Computed values

Crystal	Symmetry	Theory	Result
V-W-Cr compound VWCr	Cmcm, no. 63	r2SCAN	mean Bader charge on vanadium atoms 0.73 e; mean Bader charge on tungsten atoms -0.72 e; mean Bader charge on chromium atoms -0.01 e
magnesium mercury sulfide (Mg3HgS4)	P-43m, no. 215	r2SCAN	mean Bader charge on magnesium atoms 1.68 e; mean Bader charge on mercury atoms 0.58 e; mean Bader charge on sulfur atoms -1.40 e
nickel gallium antimonide (Ni9GaSb2)	P4/mmm, no. 123	r2SCAN	mean Bader charge on nickel atoms -0.13 e; mean Bader charge on gallium atoms 0.43 e; mean Bader charge on antimony atoms 0.36 e
Li2HgSI2	Cmc2_1, no. 36	r²SCAN+rVV10	mean Bader charge on lithium atoms 0.89 e; mean Bader charge on mercury atoms 0.56 e; mean Bader charge on sulfur atoms -0.74 e; mean Bader charge on iodine atoms -0.81 e
HfCrGa2	Pnma	r2SCAN	mean Bader charge on hafnium atoms 1.34 e; mean Bader charge on chromium atoms 0.27 e; mean Bader charge on gallium atoms -0.80 e
KCuHfTeSe2	P21/m	r²SCAN+rVV10	mean Bader charge on potassium atoms 0.81 e; mean Bader charge on copper atoms 0.20 e; mean Bader charge on hafnium atoms 2.03 e; mean Bader charge on tellurium atoms -0.74 e; mean Bader charge on selenium atoms -1.15 e
calcium rhodium phosphide (CaRh3P2)	C2/m, no. 12	r2SCAN	mean Bader charge on calcium atoms 1.40 e; mean Bader charge on rhodium atoms -0.25 e; mean Bader charge on phosphorus atoms -0.33 e
copper cobalt selenide (CuCoSe4)	P2_1/c, no. 14	r2SCAN	mean Bader charge on copper atoms 0.52 e; mean Bader charge on cobalt atoms 0.57 e; mean Bader charge on selenium atoms -0.27 e
Mg-In-Al compound Mg4In3Al	P4/mmm, no. 123	r2SCAN	mean Bader charge on magnesium atoms 1.47 e; mean Bader charge on indium atoms -1.46 e; mean Bader charge on aluminum atoms -1.48 e
tin oxide (Sn3O4)	P4_2/mbc, no. 135	r2SCAN	mean Bader charge on tin atoms 1.77 e; mean Bader charge on oxygen atoms -1.33 e
CaZnOS	Pnma, no. 62	r2SCAN	mean Bader charge on calcium atoms 1.55 e; mean Bader charge on zinc atoms 1.11 e; mean Bader charge on oxygen atoms -1.37 e; mean Bader charge on sulfur atoms -1.30 e
ScHf4S8	R-3m	r2SCAN	mean Bader charge on scandium atoms 1.76 e; mean Bader charge on hafnium atoms 2.08 e; mean Bader charge on sulfur atoms -1.26 e
Ag3TiBr2F6	C2/m, no. 12	r2SCAN	mean Bader charge on silver atoms 0.78 e; mean Bader charge on titanium atoms 2.54 e; mean Bader charge on bromine atoms -0.31 e; mean Bader charge on fluorine atoms -0.71 e
barium lanthanum platinum boride (BaLaPt8B2)	P6/mmm, no. 191	r2SCAN	mean Bader charge on barium atoms 1.31 e; mean Bader charge on lanthanum atoms 1.75 e; mean Bader charge on platinum atoms -0.46 e; mean Bader charge on boron atoms 0.31 e
Na2S·5H2O	Cmcm	r²SCAN+rVV10	mean Bader charge on sodium atoms 0.89 e; mean Bader charge on oxygen atoms -1.26 e; mean Bader charge on hydrogen atoms 0.58 e; mean Bader charge on sulfur atoms -1.31 e
V3SeBr7	Cm, no. 8	r²SCAN+U+rVV10	mean Bader charge on vanadium atoms 1.57 e; mean Bader charge on selenium atoms -0.80 e; mean Bader charge on bromine atoms -0.56 e
KCmS4	P4/nbm, no. 125	r2SCAN	mean Bader charge on potassium atoms 0.83 e; Bader partial charge averaged over Cm sites 1.83 e; mean Bader charge on sulfur atoms -0.66 e
V3SI7	Cm, no. 8	r²SCAN+U+rVV10	mean Bader charge on vanadium atoms 1.44 e; mean Bader charge on sulfur atoms -0.98 e; mean Bader charge on iodine atoms -0.48 e
La-Ag-Sn compound LaAg3Sn2	C2/m, no. 12	r2SCAN	mean Bader charge on lanthanum atoms 1.49 e; mean Bader charge on silver atoms -0.31 e; mean Bader charge on tin atoms -0.28 e
C10H8N6	P21/c	r²SCAN+rVV10	mean Bader charge on carbon atoms 0.66 e; mean Bader charge on hydrogen atoms 0.13 e; mean Bader charge on nitrogen atoms -1.28 e
BaPtSn	C2/m	r2SCAN	mean Bader charge on barium atoms 1.28 e; mean Bader charge on platinum atoms -1.17 e; mean Bader charge on tin atoms -0.11 e
thallium titanium chloride (TlTi2Cl6)	C2/m, no. 12	r²SCAN+U+rVV10	mean Bader charge on thallium atoms 0.80 e; mean Bader charge on titanium atoms 1.76 e; mean Bader charge on chlorine atoms -0.72 e
La-Ru-Sn compound La3Ru2Sn2	Immm, no. 71	r2SCAN	mean Bader charge on lanthanum atoms 1.38 e; mean Bader charge on ruthenium atoms -1.01 e; mean Bader charge on tin atoms -1.06 e
C10H17NO	P-1, no. 2	r²SCAN+rVV10	mean Bader charge on carbon atoms 0.06 e; mean Bader charge on hydrogen atoms 0.05 e; mean Bader charge on oxygen atoms -0.80 e; mean Bader charge on nitrogen atoms -0.71 e
Mg-Pt-Ag compound MgPtAg	C2/m, no. 12	r2SCAN	mean Bader charge on magnesium atoms 1.61 e; mean Bader charge on platinum atoms -1.45 e; mean Bader charge on silver atoms -0.16 e
CaLaPtSi3	Fmmm	r2SCAN	mean Bader charge on calcium atoms 1.45 e; mean Bader charge on lanthanum atoms 1.54 e; mean Bader charge on platinum atoms -1.82 e; mean Bader charge on silicon atoms -0.39 e
Sr-Ca compound SrCa3	C2/m, no. 12	r2SCAN	mean Bader charge on strontium atoms 0.77 e; mean Bader charge on calcium atoms -0.26 e
Co-Ni-Rh compound Co4Ni7Rh	P-1, no. 2	r2SCAN	mean Bader charge on cobalt atoms 0.18 e; mean Bader charge on nickel atoms -0.05 e; mean Bader charge on rhodium atoms -0.37 e
BaCaZn2Ge2	P-3m1	r2SCAN	mean Bader charge on barium atoms 1.25 e; mean Bader charge on calcium atoms 1.41 e; mean Bader charge on zinc atoms -0.10 e; mean Bader charge on germanium atoms -1.23 e
gadolinium thorium boride (GdThB8)	Cmmm, no. 65	r2SCAN	mean Bader charge on gadolinium atoms 1.63 e; mean Bader charge on thorium atoms 1.92 e; mean Bader charge on boron atoms -0.44 e
Rb2NaVF6	R-3m	r²SCAN+U	mean Bader charge on rubidium atoms 0.91 e; mean Bader charge on sodium atoms 0.91 e; mean Bader charge on vanadium atoms 2.11 e; mean Bader charge on fluorine atoms -0.80 e
HgZnS2	Pmn21	r2SCAN	mean Bader charge on mercury atoms 0.60 e; mean Bader charge on zinc atoms 0.98 e; mean Bader charge on sulfur atoms -0.79 e